DFT results

With r2SCAN+rVV10, we obtain for Mn3CrSe8 [No. 166] a net magnetic moment μ of 0.94 μB per atom. Calculations on Ca3Co4Sn4 [No. 217] with r²SCAN yield a net magnetic moment μ of 0.00 μB per atom. With r2SCAN+U, we obtain for Ba3ScMo2O9 [Cm] a net magnetic moment μ of 0.00 μB per atom. With r2SCAN+U+rVV10, we obtain for (H3O)2LiTiF6 [No. 12] a net magnetic moment μ of 0.06 μB per atom. With r²SCAN, we obtain for Pd9Cu2Te [No. 123] a net magnetic moment μ of 0.06 μB per atom. With r2SCAN+rVV10, we obtain for Y4BiAs2 [Cmcm] a net magnetic moment μ of 0.05 μB per atom. With r²SCAN, we obtain for EuMgRh [No. 189] a net magnetic moment μ of 2.32 μB per atom. With r²SCAN, we obtain for Ba2IrPt3Ge4 [No. 115] a net magnetic moment μ of 0.00 μB per atom. With r²SCAN, we obtain for CaLa6Zn2 [No. 12] a net magnetic moment μ of 0.05 μB per atom. Calculations on Nb4MoSe10 [No. 160] with r2SCAN+rVV10 yield a net magnetic moment μ of 0.23 μB per atom. Calculations on La2CuCoO6 [No. 14] with r2SCAN+U yield a net magnetic moment μ of 0.20 μB per atom. With r2SCAN+rVV10, we obtain for Tl3U2PuS6 [No. 12] a net magnetic moment μ of 0.00 μB per atom.